Q: What does HSE06 ΔSCF on r2SCAN+rVV10 geometries give for a surface F atom (bonded to Si, and to Hf of the adsorbate; level with the adsorbate-free surface's top heavy atom) beside intact adsorbed Hf(NEtMe)4 on SiO2(101) (α-cristobalite, 4.9 F nm⁻²) (coverage 0.61 per nm²) (remark: its lab check passed, but had no case like this)?
A: The core-level F 1s binding energy (from the vacuum level of the adsorbate-free surface, calibrated to one measured line) is 691.68 eV.

Q: What does r2SCAN ΔSCF on r2SCAN+rVV10 geometries give for an F atom (in F3S; bonded to S; F-S 1.70 Å) of reacted SF4 (split into F3S (on O) and F (on Hf)) on hydroxylated monoclinic HfO2(-111), with 2.3 terminal OH and 2.3 bridging OH per nm² (coverage 0.76 per nm²) (remark: its lab check passed, but had no case like this; other products may be lower)?
A: The core-level F 1s binding energy (from the vacuum level of the adsorbate-free surface, calibrated to one measured line) is 689.93 eV.

Task: estimate the r2SCAN ΔSCF on r2SCAN+rVV10 geometries result for an F atom (in F6W; bonded to W, and to Zn of the surface; one of 3 alike) of reacted WF6 (split into F5W (on O and Zn) and F (on Zn)) on ZnO(10-10) (wurtzite), fluorinated, 11.9 F per square nanometre (coverage 0.75 per nm²) (remark: its lab check passed, but had no case like this; the surface is metastable, as it has a lower form; other products may be lower).
Answer: core-level F 1s binding energy (from the vacuum level of the adsorbate-free surface, calibrated to one measured line) 692.08 eV

Task: estimate the HSE06 ΔSCF result for an added F atom (bonded to 2 Al at 1.85 to 2.01 Å with an angle of 152°; 4.9 Å into the amorphous Al2O3 from the interface) at an O vacancy with added 2 F (charge 0; 2.4 Å into the amorphous Al2O3 from the interface) in a stack of amorphous Al2O3 on amorphous InGaZnO4 (remark: atoms' shifts narrowly missed their lab check; one small model of the interface).
Answer: core-level F 1s binding energy (on a scale that puts the mean O 1s line of the amorphous Al2O3 at 531 eV, calibrated to one measured line of each element) 685.21 eV